DFT results

At the r²SCAN level, Ba4TiIr2O12 [R-3m] shows a formation energy of -2.31 eV/atom.